ordered Mg$_{0.125}$Zn$_{0.875}$Se (space group F-43m), Se-site Sn (Sn$_\text{Se}$), ordered alloy, 16e site, CN = 4 (Zn), mean bond 2.47 Å, μ$_{i}$ set to the pure elemental phases | rev-vdW-DF2 with HSE06 band edges (remark: not checked against measurements) | formation energy with the Fermi level at midgap: 3.76 eV | most stable charge state with the Fermi level at midgap: 0.00 e
amorphous In-Ga oxide (In:Ga = 1:5), In atom (bonded to 5 O; to 6 O without the defect; 2.41 Å from the defect) at an O vacancy (charge 0; the missing O was bonded to 1 In and 2 Ga; nearest metals Ga at 1.3 Å, Ga at 1.8 Å, In at 2.4 Å, Ga at 3.3 Å and Ga at 3.6 Å) | r²SCAN (remark: such values missed their lab check, which had only other elements; a learned potential made the glass) | C_Q(¹¹⁵In): -247 MHz | η$_{Q}$: 0.60
amorphous phase of In-Ga-Zn-O with 1:2:1 cation stoichiometry, O atom (bonded to 2 In and 1 Zn; 1.73 Å from the defect) at interstitial H (charge +1; as a hydroxyl; nearest metals Zn at 2.2 Å, Zn at 2.6 Å, Ga at 2.7 Å, Ga at 2.8 Å and In at 2.9 Å) | LAK on r2SCAN geometries (remark: such values missed their lab check; a learned potential made the glass) | ¹⁷O quadrupole coupling C_Q (eQV_zz/h): 4.43 MHz
hydroxylated α-cristobalite SiO$_{2}$(101) (single silanols, 4.9 OH/nm²), band of the antisymmetric Mo-Cl stretch of Cl bonded to Mo (the higher in wavenumber of 2 such; one mode per cell) at the reacting site before the step O-MoCl4* + AlMe3 → O-MoMeCl3* + AlMe2Cl (earlier: MoCl5 binds at O-H and loses Cl as HCl), supercell cross-section 1.6 nm² | rev-vdW-DF2 (remark: not checked against measurements) | surface-normal component of the infrared intensity per cell: 0.3 km/mol
GaN:Ca,Nb (16.7 and 8.33 cat%, respectively), layered hexagonal structure with the layers fixed flat, cell and ions relaxed to zero stress, single Ga$_{36}$Ca$_{8}$Nb$_{4}$N$_{48}$ SQS cell | r2SCAN+rVV10 | average volume per cation: 24.04 Å3 | lattice constant ratio (c/a): 1.341
Al4Sb3As (space group P-43m), F on As's site, an ordered alloy | r2SCAN+rVV10 with HSE06 band edges (remark: a further charge may be stable) | maximum stable charge state: 2 e
gas-phase reaction Ru(C2H5)Cp(CO)2 + SiH3NHSiH3 → Ru(N(SiH3)2)Cp(CO)2 + C2H6, second reactant: a molecular model of an imide bridge; surface modeled: silicon nitride | PBE0-D3(BJ)//ωB97X-D3(BJ) (remark: not checked against measurements; one step's saddle wasn't found in DFT) | H(TS) − ΣH(isolated starting reactants) at 298 K for step 1 of 2 on the singlet path: 186.3 kJ mol⁻¹
(2×1)-reconstructed Si(100) surface with one Si–OH and one Si–H per dimer, all Si–OH on the same side of the row, Si atom (in a molecule with no bond to the surface; bonded to O and 3 C) of intact adsorbed SiMe3(OMe), surface coverage 0.85 nm⁻² | HSE06 ΔSCF on r2SCAN+rVV10 geometries (remark: its lab check passed, but had no case like this; the surface is metastable, as it has a lower form) | Si 2p3/2 BE (vs. E$_{vac}$ of the adsorbate-free surface, one-point calibration to experiment): 106.24 eV | binding energy offset of the silicon 2p3/2 photoemission peak from the substrate's own peak: 2.56 eV
monoclinic HfO$_{2}$, vacant O site adjacent to O-site S (Va$_\text{O}$–S$_\text{O}$), charge +1, spin 1/2, on the O site with 3 Hf at a mean 2.08 Å and the O site with 3 Hf at a mean 2.08 Å, about C1 symmetry, nucleus: Hf with 6 O at 2.03 to 2.28 Å and 1 S at 2.50 Å, 5.95 Å from the atom with the most spin | HSE06 | local spin population from Voronoi analysis: 0.025 electrons | s-orbital spin population in the atom's PAW sphere: 0.001 electrons | net p-electron spin within the atom's projector augmented-wave sphere: 0.002 electrons | atomic d spin population ρ$_{d}$ (PAW sphere): 0.016 electrons
β-Si$_{3}$N$_{4}$(0001) with OH and NH coverages of 6.0 and 6.0 nm⁻², etch step (*N)2Si(OH)2 + H2O(g) + H2O(g) → (*N)Si(OH)3 + *NH + H2O(g) (H2O breaking the Si-N back bond, with a second H2O as the proton's relay; once the site has reacted with 1 H2O; the site also has a dative bond to *NH2), supercell cross-section 1.50 nm² | rev-vdW-DF2//r2SCAN+rVV10 (remark: r2SCAN+rVV10 missed its lab check on barriers; a higher saddle may lie on the way; includes the relief of any strain from the step before; the saddle covers only part of the step; the surface is metastable, as it has a lower form) | intrinsic activation barrier (referenced to the adsorbed reactants): 1.30 eV | E$_{TS}$ (relative to separated reactants): 0.09 eV | reverse activation barrier with respect to the adsorbed final state: 0.31 eV
mixed SH- and H-terminated Ge(100)-(2×1), one of each on every dimer, SH all on one side of the dimer row, reaction S-H* + ZnEt2 → S-ZnEt* + C2H6 (first ligand exchange), periodic surface cell, 1.28 nm² | ωB97M-V//r2SCAN+rVV10 (remark: r2SCAN+rVV10 missed its lab check on barriers) | transition-state energy relative to the adsorbed state: 0.83 eV | TS energy vs. separated reactants: 0.15 eV | E$_{b}$,rev referenced to the adsorbed products: 2.15 eV | overall reaction barrier, maximum energy rise from any state to a subsequent state, including product desorption: 0.83 eV
bare a-Al$_{2}$O$_{3}$, Al atom (bonded to 3 Cl, and to 2 O of the surface) of intact adsorbed AlCl3, surface coverage 0.90 nm⁻² | r2SCAN ΔSCF on r2SCAN+rVV10 geometries (remark: its lab check passed, but had no case like this; one small patch, and a learned potential made the glass; partly dissociated, with a bond stretched by over 18%; its calibration, in a metal, may not carry over; a bond of the surface opens) | Al 2p3/2 BE (vs. E$_{vac}$ of the adsorbate-free surface, one-point calibration to experiment): 81.17 eV